When a neutral sulfur monovacancy (VS) (site 2 of 2) in Li₃BS₃ [Pnma, #62] (28-atom cell, μi = μi(pure element)) is calculated with PET-OMat-S (machine-learned potential), the ΔEf is 3.83 eV. We ran DFT (PBEsol) on intermetallic Au₂CuSn₃(112̄0) surface [R3̄c, #167] (slab thickness = 3.7 Å) and found that its surface energy is 0.64 J m⁻². We ran DFT (PBEsol) on In₄GaP₃As₂(112̄0) surface [R3m, #160] (slab thickness = 8.3 Å) and found that its surface energy is 0.57 J m⁻². When Ti₂N₂O [Cmc2₁, #36] is calculated with DFT (PBEsol), the bulk modulus is 104 GPa. When a (112̄0) slab of MgZnO₂ (magnesium zinc oxide) [P3m1, #156] (slab thickness = 6.5 Å) is calculated with PET-OMat-S (machine-learned potential), the surface energy is 1.12 J m⁻². When Ti₂HfCN₂ [Immm, #71] is calculated with MACE-MPA-0 (machine-learned potential), the lowest zone-center optical phonon frequency (negative if imaginary) is 156.5 cm^-1. We ran r2SCAN+SOC on a (112̄0) slab of La₂Al₂I (lanthanum aluminum iodide) [P6₃/mmc, #194] (slab thickness = 4.4 Å) and found that its average DOS within approximately ±0.2 eV of the Fermi level is 0.931 states/eV per atom. When a neutral phosphorus monovacancy (VP) in AlPO₄ [I4̄, #82] (48-atom simulation cell, -1% equibiaxial strain parallel to (001)) is calculated with DFT (PBEsol), the calculated largest energy gap near the Fermi level is 3.279 eV and the calculated HOMO-LUMO energy gap ΔEHL is 1.256 eV. As measured, undoped AlPO4 (phase not stated) has an optical gap of 8.1 eV. When CdHgSTe [R3m, #160] is calculated with DFT (PBEsol) (remark: doubtful), the stiffness matrix element C44 is 11.93 GPa, the ν (Hill average) is 0.376, the polycrystalline longitudinal elastic wave velocity vl is 3.141 km/s, the isotropic aggregate VS is 1.400 km/s and the θD from the mean sound velocity is 152.1 K. We ran Stillinger-Weber (force field) on Cd₃ZnTeS₃ [R3m, #160] and found that its V/N is 25.6 Å³/atom. We ran DFT (PBE) on a neutral tellurium monovacancy (VTe) (7-fold site) in Cs₂Te₃ (cesium telluride) [Cc, #9] (Cs-rich limit, 30-atom supercell) and found that its ΔEf is -0.70 eV. When tantalum substituting for titanium (TaTi) in ZrGa2-type TiAl₂ (1-in-12 replacement) is calculated with r2SCAN+SOC, the average DOS within approximately ±0.4 eV of the Fermi level is 0.420 states/eV per atom. When AlB₂P₂As(112̄0) surface [P3m1, #156] (slab thickness = 6.7 Å) is calculated with DFT (PBEsol), the ionization potential (IP) is 5.03 eV. When MgGa₂O₄ (magnesium gallium oxide) [R3m, #160] is calculated with DFT (PBEsol), the lattice parameter a is 5.898 angstrom and the unit cell dimension c is 14.39 angstrom. When a neutral zinc-on-nickel antisite defect (ZnNi) in β1-NiZn [P4/mmm, #123] (Zn-rich limit, 32-atom supercell) is calculated with DFT (PBEsol), the ΔEf is 0.10 eV. When hcp Rh(101̄1) surface (slab thickness = 12.3 Å) is calculated with SCAN, the average DOS within approximately ±0.2 eV of the Fermi level is 1.573 states/eV per atom.